MS2 predicts that inverse Heusler NiFe2Si (at a pressure of 5 GPa) has a density of states within about 0.2 eV of the Fermi energy of 0.530 states/eV per atom, an average Fermi velocity of 4.375 10⁵ m/s, a spin polarisation in the vicinity of the Fermi level of -24.66 % and a maximum local spin moment of 2.613 μ_B.